Crystal; Space group; System; Theory; Remark; Result
monoclinic W₄Se₅Te₃; Cm; -; PBE+D3(BJ); -; "d_min(W–first shell) 2.534 angstrom; largest W–ligand distance in the first coordination shell 2.725 angstrom"
tetragonal Ga₅Li₂; P4/mbm; -; PBEsol; -; E_form -0.18 eV atom⁻¹
monoclinic Zn₃S₂Se; Cc; uniaxially strained by -1.6% along [100]; HSE06@PBE; -; calculated smallest valence-to-conduction band gap at the same k-point 3.188 eV
trigonal In₃P₂As; P3m1; -; PBEsol; -; "arithmetic mean of the Voigt and Reuss shear moduli 30.37 GPa; isotropic Young's modulus in the Voigt–Reuss–Hill (VRH) scheme 78.47 GPa; c11 110.0 GPa; c12 42.64 GPa; c13 35.62 GPa; c33 117.4 GPa"
AgCuIn2Se4; Ama2; -; PBEsol+D3(BJ); doubtful: it includes the strain energy of another functional's geometry; E_form -0.23 eV atom⁻¹
tetragonal NiCuFe₆; P4/mmm; -; MACE-MPA-0 (machine-learned potential); -; "arithmetic mean of the Voigt and Reuss shear moduli 48.83 GPa; isotropic Young's modulus in the Voigt–Reuss–Hill (VRH) scheme 133.8 GPa; c11 273.4 GPa; c12 65.49 GPa; c13 172.1 GPa; c33 188.3 GPa"
monoclinic VNb₂TaO₁₀; Pm; -; LAK; doubtful: it includes the strain energy of another functional's geometry; E_form -2.89 eV atom⁻¹
orthorhombic MoW₂Si₆; C222; uniaxially strained by +0.75% along [100]; PET-OMAD-S (machine-learned potential); -; "elastic strain energy 0.790 meV/atom; stress along the uniaxial loading direction (positive for tension) 2.529 GPa"